We ran r²SCAN+rVV10 on rutile TiO2 with 4 V for Ti and 1 Ti vacancy in 16 formula units (lowest arrangement found, stress-free, space group C2, the ideal rutile cell's axes a ≤ b) (remark: this method missed its lab check; functionals disagree on how polar it is; the cell is polar, so this may be a frozen ferroelectric's response; undoped rutile TiO2 comes out much too soft) and found that its frequency of the soft mode polarized along a is 59 cm⁻¹, its frequency of the soft mode polarized along b is 59 cm⁻¹, its ω_soft (E ∥ c) is 92 cm⁻¹, its a-axis soft-mode contribution normalized to the a-axis ionic dielectric constant is 0.25, its soft-mode fraction of the ionic dielectric tensor component ε_ion,bb is 0.25 and its relative contribution of the soft mode to the lattice dielectric constant along c is 0.11. When perovskite SrHfO3 with 1 Bi_Sr and 1 Na_Sr substitutions in 8 formula units (most stable configuration found, fully relaxed, P1 symmetry, pseudocubic a ≤ b ≤ c) is calculated with r²SCAN+rVV10 (remark: this method missed its lab check; functionals give different space groups; the cell is polar, so this may be a frozen ferroelectric's response; its force constants are noisier than usual), the frequency of the soft mode polarized along a is 62 cm⁻¹, the frequency of the soft mode polarized along b is 37 cm⁻¹, the ω_soft (E ∥ c) is 37 cm⁻¹, the a-axis soft-mode contribution normalized to the a-axis ionic dielectric constant is 0.10, the soft-mode fraction of the ionic dielectric tensor component ε_ion,bb is 0.41 and the relative contribution of the soft mode to the lattice dielectric constant along c is 0.12. When Sr-site-substituted SrTiO3 in the perovskite structure (4 Ba per 8 f.u.) (one quasi-random cell, (111) film at 0% biaxial strain, space group Cc, pseudocubic axes a ≤ b ≤ c) is calculated with GGA-PBEsol (remark: the same calculation in r2SCAN+rVV10 missed its lab check; for one orientation of the dopants; the cell is polar, so this may be a frozen ferroelectric's response; r2SCAN+rVV10 missed a lab check of how strain shifts anatase's soft mode; omits the quantum motion that keeps real SrTiO3 non-polar), the frequency of the soft mode polarized along a is 91 cm⁻¹, the frequency of the soft mode polarized along b is 136 cm⁻¹, the ω_soft (E ∥ c) is 136 cm⁻¹, the a-axis soft-mode contribution normalized to the a-axis ionic dielectric constant is 0.21, the soft-mode fraction of the ionic dielectric tensor component ε_ion,bb is 0.31 and the relative contribution of the soft mode to the lattice dielectric constant along c is 0.31. We ran r²SCAN+rVV10 on rock-salt MgO:Ga,Li with 2 Ga_Mg and 2 Li_Mg in 16 formula units (zero-stress geometry in P4/mmm, lowest-energy atomic arrangement found, axes chosen so that a_pc ≤ b_pc ≤ c_pc) (remark: this method missed its lab check) and found that its frequency of the soft mode polarized along a is 185 cm⁻¹, its frequency of the soft mode polarized along b is 285 cm⁻¹, its ω_soft (E ∥ c) is 285 cm⁻¹, its a-axis soft-mode contribution normalized to the a-axis ionic dielectric constant is 0.24, its soft-mode fraction of the ionic dielectric tensor component ε_ion,bb is 0.15 and its relative contribution of the soft mode to the lattice dielectric constant along c is 0.15. When a (101)-oriented TiO2/HfO2 superlattice in the rutile structure (period of 1 + 3 cation planes, relaxed to zero stress, Pc symmetry, axes referred to ideal rutile) is calculated with r²SCAN+rVV10 (remark: this method missed its lab check; the cell is polar, so this may be a frozen ferroelectric's response; undoped rutile TiO2 comes out much too soft), the frequency of the soft mode polarized along a is 224 cm⁻¹, the frequency of the soft mode polarized along b is 211 cm⁻¹, the ω_soft (E ∥ c) is 258 cm⁻¹, the a-axis soft-mode contribution normalized to the a-axis ionic dielectric constant is 0.27, the soft-mode fraction of the ionic dielectric tensor component ε_ion,bb is 0.10 and the relative contribution of the soft mode to the lattice dielectric constant along c is 0.18. When perovskite BaTiO3 with 3 La for Ba and 3 Al for Ti in 8 formula units (one quasi-random cell, stress-free, space group Cm, pseudocubic axes a ≤ b ≤ c) is calculated with GGA-PBEsol (remark: the same calculation in r2SCAN+rVV10 missed its lab check; the cell is polar, so this may be a frozen ferroelectric's response), the frequency of the soft mode polarized along a is 128 cm⁻¹, the frequency of the soft mode polarized along b is 44 cm⁻¹, the ω_soft (E ∥ c) is 44 cm⁻¹, the a-axis soft-mode contribution normalized to the a-axis ionic dielectric constant is 0.11, the soft-mode fraction of the ionic dielectric tensor component ε_ion,bb is 0.46 and the relative contribution of the soft mode to the lattice dielectric constant along c is 0.46. We ran GGA-PBEsol on perovskite SrZrO3 with 2 Ga for Zr and 1 O vacancy in 8 formula units (lowest arrangement found, stress-free, space group Amm2, pseudocubic axes a ≤ b ≤ c) (remark: the same calculation in r2SCAN+rVV10 missed its lab check; the cell is polar, so this may be a frozen ferroelectric's response; its symmetry isn't settled) and found that its frequency of the soft mode polarized along a is 66 cm⁻¹, its frequency of the soft mode polarized along b is 66 cm⁻¹, its ω_soft (E ∥ c) is 93 cm⁻¹, its a-axis soft-mode contribution normalized to the a-axis ionic dielectric constant is 0.15, its soft-mode fraction of the ionic dielectric tensor component ε_ion,bb is 0.15 and its relative contribution of the soft mode to the lattice dielectric constant along c is 0.13. When a (100) superlattice of anatase TiO2 and SiO2 (3 and 1 cation planes in turn, stress-free, space group Pmma, the ideal anatase cell's axes) is calculated with r²SCAN+rVV10 (remark: this method missed its lab check), the frequency of the soft mode polarized along a is 252 cm⁻¹, the frequency of the soft mode polarized along b is 185 cm⁻¹, the ω_soft (E ∥ c) is 391 cm⁻¹, the a-axis soft-mode contribution normalized to the a-axis ionic dielectric constant is 0.23, the soft-mode fraction of the ionic dielectric tensor component ε_ion,bb is 0.11 and the relative contribution of the soft mode to the lattice dielectric constant along c is 0.58. We ran DFT-LDA on a (100) superlattice of anatase TiO2 and HfO2 (3 and 1 cation planes in turn, stress-free, space group P21/m, the ideal anatase cell's axes) (remark: the same calculation in r2SCAN+rVV10 missed its lab check) and found that its frequency of the soft mode polarized along a is 116 cm⁻¹, its frequency of the soft mode polarized along b is 38 cm⁻¹, its ω_soft (E ∥ c) is 300 cm⁻¹, its a-axis soft-mode contribution normalized to the a-axis ionic dielectric constant is 0.54, its soft-mode fraction of the ionic dielectric tensor component ε_ion,bb is 0.15 and its relative contribution of the soft mode to the lattice dielectric constant along c is 0.54.